First-principles data

crystalline ScVN2/a-Al2O3 interface, with 2 interfacial O atoms per nm² | r2SCAN with HSE06 band edges (remark: a learned potential made the glass; doubtful) | p-type barrier height: 3.885 eV
a-LuO1.09N0.27 on top of 4H-SiC | r2SCAN with hybrid band edges (remark: a learned potential made the glass) | hole tunneling barrier: 0.97 eV
crystalline Al3Nb/a-HfSiO4 interface, with 2 interfacial O atoms per nm² | r2SCAN with HSE06 band edges (remark: a learned potential made the glass; doubtful) | p-type barrier height: 4.923 eV
BiHf/a-ZrO2 interface | r2SCAN with HSE06 band edges (remark: a learned potential made the glass; doubtful) | p-type barrier height: 4.254 eV
a-Sc0.8Hf0.2O1.6 on top of 4H-SiC | r2SCAN with hybrid band edges (remark: a learned potential made the glass) | hole tunneling barrier: 2.29 eV
crystalline Mo3AlN4 on amorphous ZrO2 | r2SCAN with HSE06 band edges (remark: a learned potential made the glass; doubtful) | p-type barrier height: 4.205 eV
crystalline Zr3Mo/a-HfSiO4 interface, with 2 interfacial O atoms per nm² | r2SCAN with HSE06 band edges (remark: a learned potential made the glass; doubtful) | p-type barrier height: 5.036 eV
largely disordered Hf3Ir/a-ZrO2 interface, with 2 interfacial O atoms per nm² | r2SCAN with HSE06 band edges (remark: a learned potential made the glass; doubtful) | p-type barrier height: 4.25 eV
a-Ba0.7Nb0.3O1.45 on top of GaN | r2SCAN with hybrid band edges (remark: a learned potential made the glass) | hole tunneling barrier: 0.288 eV
Ti3Mn on amorphous Al2O3 | r2SCAN with HSE06 band edges (remark: a learned potential made the glass; doubtful) | p-type barrier height: 4.672 eV
monolayer BiOCl on Zn(10-10) | r2SCAN+rVV10 with HSE06 band edges (remark: this method failed a lab check: a barrier's change between two contacts, against spectra) | p-type barrier height: 3.751 eV
crystalline ZrC/a-Al2O3 interface, with 7 interfacial O atoms per nm² | r2SCAN with HSE06 band edges (remark: a learned potential made the glass; doubtful) | p-type barrier height: 4.277 eV
Sn3W/a-ZrO2 interface | r2SCAN with HSE06 band edges (remark: a learned potential made the glass; doubtful) | p-type barrier height: 3.636 eV
Lu3Cd/a-ZrO2 interface | r2SCAN with HSE06 band edges (remark: a learned potential made the glass; doubtful) | p-type barrier height: 4.288 eV
a-LaTaO4 on top of 4H-SiC | r2SCAN with hybrid band edges (remark: a learned potential made the glass) | hole tunneling barrier: 2.198 eV
BeTc on amorphous HfO2 | r2SCAN with HSE06 band edges (remark: a learned potential made the glass; doubtful) | p-type barrier height: 3.951 eV
crystalline Zn3Ag on amorphous Al2O3 with 2 O/nm² between them | r2SCAN with HSE06 band edges (remark: a learned potential made the glass; doubtful) | p-type barrier height: 4.144 eV
α-W(110)/Pb2ZrTiO6(110) [perovskite (100)] | r2SCAN+rVV10 with HSE06 band edges (remark: this method failed a lab check: a barrier's change between two metals on one substrate) | p-type barrier height: 3.02 eV
IrPt/a-HfO2 interface | r2SCAN with HSE06 band edges (remark: a learned potential made the glass; doubtful) | p-type barrier height: 2.783 eV
a-Ti0.9Al0.1O1.95 on top of GaN | r2SCAN with hybrid band edges (remark: a learned potential made the glass) | hole tunneling barrier: 0.929 eV
ZnSi/a-HfO2 interface | r2SCAN with HSE06 band edges (remark: a learned potential made the glass; doubtful) | p-type barrier height: 4.144 eV
Ag/a-HfSiO4 interface | r2SCAN with HSE06 band edges (remark: a learned potential made the glass; doubtful) | p-type barrier height: 4.611 eV
crystalline Nb3Cd/a-HfO2 interface, with 2 interfacial O atoms per nm² | r2SCAN with HSE06 band edges (remark: a learned potential made the glass; doubtful) | p-type barrier height: 4.171 eV
I4/mmm MoSi2(101) on R-3m Bi2Se3(0001) | r2SCAN+rVV10 with HSE06 band edges (remark: this method failed a lab check: a barrier's change between two metals on one substrate) | p-type barrier height: 0.87 eV
amorphous Hf0.7La0.3O1.35N0.34 on GaN | r2SCAN with hybrid band edges (remark: a learned potential made the glass) | hole tunneling barrier: -0.04 eV
Pb3Ir on amorphous ZrO2 | r2SCAN with HSE06 band edges (remark: a learned potential made the glass; doubtful) | p-type barrier height: 3.775 eV
NiRu/a-SiO2 interface | r2SCAN with HSE06 band edges (remark: a learned potential made the glass; doubtful) | p-type barrier height: 4.986 eV
Bi(01-12)/PbS(100) | r2SCAN+rVV10 with HSE06 band edges (remark: this method failed a lab check: a barrier's change between two metals on one substrate) | p-type barrier height: 0.37 eV
crystalline Cr/a-Al2O3 interface, with 4.5 interfacial O atoms per nm² | r2SCAN with HSE06 band edges (remark: a learned potential made the glass; doubtful) | p-type barrier height: 3.725 eV
Al3Co/a-ZrO2 interface | r2SCAN with HSE06 band edges (remark: a learned potential made the glass; doubtful) | p-type barrier height: 4.264 eV
crystalline Re3Al/a-ZrO2 interface, with 4.5 interfacial O atoms per nm² | r2SCAN with HSE06 band edges (remark: a learned potential made the glass; doubtful) | p-type barrier height: 3.673 eV
Cu3Au/a-HfSiO4 interface | r2SCAN with HSE06 band edges (remark: a learned potential made the glass; doubtful) | p-type barrier height: 4.325 eV